Formula	Symmetry	Theory	E_form [eV/atom]
ZnGaBS4	I-4	r²SCANh	-0.72